DFT results

PtRb2Se2 (space group Immm, no. 71)
functional: SOGGA
V/N: 28.3 Å³ per atom

Ta2Hf5 (space group I4/mmm)
functional: vdW-DF
V/N: 21.8 Å³ per atom

W2ZnO4 (space group Fd-3m), -1.5% biaxial strain in the (111) plane
functional: HISS
V/N: 10.8 Å³ per atom

HfSc2N2 (space group R-3m, no. 166)
functional: rVV10
V/N: 14.4 Å³ per atom